Calculated properties

2H-silicon carbide in P63mc, hexagonal, started as wurtzite
functional: DFT (PBE)
energy per atom referenced to form 1 in space group P63mc: 3.29 meV/atom

rock-salt zinc sulfide
functional: PET-OMAD-S (machine-learned potential)
energy per atom referenced to form 1 in space group P63mc: 269.8 meV/atom